Computed values

Calculations on ScAuSi [F-43m] with DFT (r2SCAN) yield a shear modulus of 52 GPa and a modulus of elasticity of 135 GPa. With PBEsol+DMFT at 600 K, we obtain for defect chalcopyrite CoGa2S4 a proportion of states on the magnetic ions at that gap's poorer edge of 63 %. Calculations on Cu6TaNbTe8 [P-4m2] with HSEsol yield an average volume per atom of 26 Å3/atom. Calculations on NbVO4 [I41md] with HSE06+D3 yield an average volume per atom of 11 Å3/atom.